compound & symmetry & case & theory & bulk modulus B0 [GPa] \\
\hline
PbGe & F-43m & at 4 GPa & LDA & 63 \\